Computed values

The initial uptake of Mo(CO)6 after the inhibitor butanal (100 Pa; a full layer wherever it stays) on Mo(110) (clean) vs. a-SiO2 (4.1 OH nm⁻²) (precursor supplied at 10 Pa) was studied in transition-state theory on rev-vdW-DF2//r2SCAN+rVV10 (no better than guessing on published processes) (remark: this method missed its lab check on sticking probabilities; first steps on ideal surfaces, not a film's selectivity; one patch of a glass that a learned potential made; the slab has a lower form; this approach missed its lab check on selectivity; uptake on Mo(110) may be too low), where its lg of the substrate-to-substrate uptake rate ratio, Mo(110) divided by SiO2, T = 150 °C equals -40.0, its lg of the substrate-to-substrate uptake rate ratio, Mo(110) divided by SiO2, T = 250 °C equals -33.0 and its lg of the substrate-to-substrate uptake rate ratio, Mo(110) divided by SiO2, T = 350 °C equals -28.2.